Simulation summary

Calculations on the (100) surface of Ga5NP3As [Imm2] (3.8 Å film) with DFT-PBEsol yield an electron affinity χ of 4.44 eV.
With DFT (LDA), we obtain for a neutral N-site vacancy (site 3 of 4) in alpha-germanium nitride (28-atom supercell) (remark: doubtful) a total magnetization of the cell of 0.365 μ_B and a maximum local spin moment of 0.063 μ_B.
Calculations on a 2D slab of WMo2ReS8 [Pm] (number of layers: 2) with PBE+D3(BJ) yield a WF of 4.26 eV.
Calculations on CuHFCl [R3m] (under -1% of biaxial strain in the (0001) plane (on the ordered crystal's own axes)) with PBE+D3(BJ) yield a lattice parameter along the a axis of 3.815 Å and a lattice constant c of 16.33 Å.